First-principles data

Formula; Space group; Case; Theory; Remark; Result
NaCl-type tin monosulfide; -; p-type transport; HSE06 + spin-orbit coupling; -; "highest power factor over relaxation time (with a coefficient of at least 100 microvolt per K, 600 K) 24 ×10¹⁰ W/(m K² s); highest power factor over relaxation time (with a coefficient of at least 100 microvolt per K, 900 K) 51 ×10¹⁰ W/(m K² s)"
Na2[B(OH)4]Cl; P4/nmm, no. 129; electron carriers; HSE06 + spin-orbit coupling; -; "highest power factor over relaxation time (300 K) 2.9 ×10¹⁰ W/(m K² s); highest power factor over relaxation time (600 K) 8.1 ×10¹⁰ W/(m K² s); highest power factor over relaxation time (900 K) 15 ×10¹⁰ W/(m K² s)"
strontium peroxide; C2/c, no. 15; p-type transport; HSE06 + spin-orbit coupling; -; "highest power factor over relaxation time (300 K) 29 ×10¹⁰ W/(m K² s); highest power factor over relaxation time (600 K) 41 ×10¹⁰ W/(m K² s); highest power factor over relaxation time (900 K) 41 ×10¹⁰ W/(m K² s)"
silver gallium aluminum sulfide (Ag2GaAlS4); I-4, no. 82; p-type transport; HSE06 + spin-orbit coupling; -; "highest power factor over relaxation time (300 K) 29 ×10¹⁰ W/(m K² s); highest power factor over relaxation time (600 K) 44 ×10¹⁰ W/(m K² s); highest power factor over relaxation time (900 K) 48 ×10¹⁰ W/(m K² s)"
bismuth diselenide; C2/m, no. 12; p-type transport; HSE06 + spin-orbit coupling; -; "highest power factor over relaxation time (300 K) 26 ×10¹⁰ W/(m K² s); highest power factor over relaxation time (600 K) 52 ×10¹⁰ W/(m K² s); highest power factor over relaxation time (900 K) 73 ×10¹⁰ W/(m K² s)"
zincblende zinc sulphide; F-43m, no. 216; p-type transport; HSE06 + spin-orbit coupling; -; "highest power factor over relaxation time (300 K) 17 ×10¹⁰ W/(m K² s); highest power factor over relaxation time (600 K) 48 ×10¹⁰ W/(m K² s); highest power factor over relaxation time (900 K) 85 ×10¹⁰ W/(m K² s)"
strontium tin telluride (SrSnTe2); P4/mmm, no. 123; electron carriers; r²SCAN + spin-orbit coupling; The undoped crystal's own electrons and holes change the coefficient by 10 μV/K or more up to 10¹⁸ per cm³ at 600 K and up to 10¹⁹ at 900 K, and the second set's often at heavier doping and lower temperature too. Those values hang on the gap, and on giving electrons and holes the same relaxation time. r2SCAN usually makes a gap too narrow. HSE06 gives these bands a gap of 0.50 eV; "highest power factor over relaxation time (with a coefficient of at least 100 microvolt per K, 300 K) 3.4 ×10¹⁰ W/(m K² s); highest power factor over relaxation time (with a coefficient of at least 100 microvolt per K, 600 K) 73 ×10¹⁰ W/(m K² s)"
C4H12F2Ga2N2O8P2; P-1, no. 2; electron carriers; HSE06 + spin-orbit coupling; -; "highest power factor over relaxation time (300 K) 3.6 ×10¹⁰ W/(m K² s); highest power factor over relaxation time (600 K) 9.8 ×10¹⁰ W/(m K² s); highest power factor over relaxation time (900 K) 17 ×10¹⁰ W/(m K² s)"
Mg3WO6; R-3; holes; r²SCAN + spin-orbit coupling; The holes are so heavy that they may hop rather than move in bands, which the calculation assumes; "highest power factor over relaxation time (300 K) 13 ×10¹⁰ W/(m K² s); highest power factor over relaxation time (600 K) 16 ×10¹⁰ W/(m K² s); highest power factor over relaxation time (900 K) 17 ×10¹⁰ W/(m K² s)"
mercury cadmium telluride (HgCdTe2); Cm, no. 8; electron carriers; r²SCAN + spin-orbit coupling; The undoped crystal's own electrons and holes change the coefficient by 10 μV/K or more up to 10¹⁸ per cm³ at 600 K and up to 10¹⁸ at 900 K, and the second set's often at heavier doping and lower temperature too. Those values hang on the gap, and on giving electrons and holes the same relaxation time. r2SCAN usually makes a gap too narrow. HSE06 gives these bands a gap of 0.45 eV; "highest power factor over relaxation time (with a coefficient of at least 100 microvolt per K, 600 K) 1.7 ×10¹⁰ W/(m K² s); highest power factor over relaxation time (with a coefficient of at least 100 microvolt per K, 900 K) 3.5 ×10¹⁰ W/(m K² s)"
magnesium cadmium selenide (MgCd4Se5); I-4, no. 82; p-type transport; r²SCAN + spin-orbit coupling; -; "highest power factor over relaxation time (300 K) 7.5 ×10¹⁰ W/(m K² s); highest power factor over relaxation time (600 K) 24 ×10¹⁰ W/(m K² s); highest power factor over relaxation time (900 K) 42 ×10¹⁰ W/(m K² s)"
lithium tetrafluoroborate; P3121, no. 152; p-type transport; HSE06 + spin-orbit coupling; The holes are so heavy that they may hop rather than move in bands, which the calculation assumes; "highest power factor over relaxation time (300 K) 3.5 ×10¹⁰ W/(m K² s); highest power factor over relaxation time (600 K) 3.8 ×10¹⁰ W/(m K² s); highest power factor over relaxation time (900 K) 3.6 ×10¹⁰ W/(m K² s)"
magnesium cadmium sulfide (MgCd2S3); Cmc21, no. 36; p-type transport; HSE06 + spin-orbit coupling; -; highest power factor over relaxation time (with a coefficient of at least 100 microvolt per K, 300 K) 12 ×10¹⁰ W/(m K² s)
defect chalcopyrite ZnGa2S4; I-4; electrons; r²SCAN + spin-orbit coupling; -; "highest power factor over relaxation time (with a coefficient of at least 100 microvolt per K, 300 K) 2.0 ×10¹⁰ W/(m K² s); highest power factor over relaxation time (with a coefficient of at least 100 microvolt per K, 600 K) 5.5 ×10¹⁰ W/(m K² s); highest power factor over relaxation time (with a coefficient of at least 100 microvolt per K, 900 K) 25 ×10¹⁰ W/(m K² s)"
yttrium copper antimonide (Y3Cu3Sb4); I-43d, no. 220; p-type transport; HSE06 + spin-orbit coupling; -; "highest power factor over relaxation time (300 K) 9.2 ×10¹⁰ W/(m K² s); highest power factor over relaxation time (600 K) 23 ×10¹⁰ W/(m K² s); highest power factor over relaxation time (900 K) 38 ×10¹⁰ W/(m K² s)"
Zn3Mo2O9; P21/m; electrons; HSE06 + spin-orbit coupling; The electrons are so heavy that they may hop rather than move in bands, which the calculation assumes; "highest power factor over relaxation time (300 K) 5.0 ×10¹⁰ W/(m K² s); highest power factor over relaxation time (600 K) 7.3 ×10¹⁰ W/(m K² s); highest power factor over relaxation time (900 K) 8.5 ×10¹⁰ W/(m K² s)"